Simulation summary

Crystal	Space group	Case	Functional	Remark	Result
ZrCo₆P₄ (zirconium cobalt phosphide)	No. 187	-	TASK	-	density of states within about 0.4 eV of the Fermi energy 0.607 states/eV per atom
Y₈AsP₃Sb₄	No. 139	-	DFT-HSE06	-	density of states within about 0.4 eV of the Fermi energy 0.078 states/eV per atom
Pb2W2S3Se5	P3m1	-	DFT (LDA)	-	density of states within about 0.4 eV of the Fermi energy 0.578 states/eV per atom
Zr₄S₅Se₂Te	No. 156	P = 6 GPa	GFN1-xTB (tight binding)	doubtful: it relaxed to a cell whose proportions differ from the given one's by over 8%	density of states within about 0.4 eV of the Fermi energy 0.887 states/eV per atom
HT-TiPtGe	Pnma	-1.5% biaxial strain in the (001) plane	DFT-PBEsol	doubtful: the average over energy may be far from the value at the Fermi level itself, and can even change the other way	density of states within about 0.4 eV of the Fermi energy 0.446 states/eV per atom
Nb2SSeTe2	P3m1	P3m1 order with 0% unlike pairs	DFT-r2SCAN	-	density of states within about 0.4 eV of the Fermi energy 0.727 states/eV per atom
Co-Pd compound CoPd₂	No. 71	moments aligned ↑↑↓↓	DFT (LDA)	-	density of states within about 0.4 eV of the Fermi energy 1.284 states/eV per atom; maximum local spin moment 2.024 μB
NiPt₃Si₈ (nickel platinum silicide)	No. 221	-	BLYP	-	density of states within about 0.4 eV of the Fermi energy 0.306 states/eV per atom